Calculated properties

| formula | symmetry | system | theory | result |
|---|---|---|---|---|
| TaWMo2N4 | P-3m1 | pressurized to 12 GPa | r2SCAN+SOC | density of electronic states g(E) within roughly 0.2 eV on either side of the Fermi level 0.311 states/eV per atom |
| Au2Ag | I4/mmm | - | vdW-DF3-opt2 | density of electronic states g(E) within roughly 0.2 eV on either side of the Fermi level 0.278 states/eV per atom; average Fermi velocity 12.09 10⁵ m/s |